{"formula": "Ba-Ca-Zn compound BaCaZn", "sg": "Cmcm", "xc": "r2SCAN+rVV10", "ρ [g/cm^3]": 3.52, "decomposition energy ΔE_d (compound minus competing phases) [meV atom⁻¹]": 32, "crystal binding energy relative to isolated atoms [eV/atom]": 2.18, "N(E_F) [per eV per atom]": 0.80}
{"formula": "titanium iron arsenide Ti4Fe2As3", "sg": "Amm2", "xc": "DFT (r2SCAN)", "B_0 [GPa]": 149}
{"formula": "thorium rhodium hydride Th2Rh6H", "sg": "Fm-3m", "xc": "DFT (r2SCAN)", "B_0 [GPa]": 187}
{"formula": "NbMn2Ni9", "sg": "P4/mmm", "xc": "DFT (r2SCAN)", "elongation of the equilibrium morphology": 1, "degree of flatness of the equilibrium particle shape": 1.04, "mean specific surface energy of the Wulff polyhedron [J/m2]": 2.34, "energy of formation for a particle 5 nanometres in size [eV/atom]": 0.001, "Wulff crystal sphericity": 0.94}
{"formula": "barium gallium chromium sulfide Ba17GaCr12S36", "sg": "P1", "xc": "hybrid DFT (HSE06)", "remark": "the magnetic order is undecided", "net magnetic moment μ [Bohr magnetons per atom]": 0.08}
{"formula": "hafnium molybdenum carbide HfMoC2", "sg": "R3m", "case": "nickel interstitial", "xc": "DFT (r2SCAN)", "binding energy E_b of one inserted Ni atom [eV]": -2.60, "excess volume of the cell with one added Ni atom over the pristine cell [Å³]": 10.9, "net cell magnetic moment change ΔM for one added Ni atom [μ_B]": 0.00}
{"formula": "tantalum gallium carbide Ta5Ga2C3", "sg": "R-3m", "xc": "DFT (PBEsol)", "B_0 [GPa]": 231}
{"formula": "tau-Co21Al2B6", "case": "dilute Ga impurity", "xc": "DFT (r2SCAN)", "gallium heat of solution [eV]": -0.38, "solution energy of Ga at the solubility limit [eV]": 0.01, "relaxation volume of the Ga solute [Å³]": 1.6}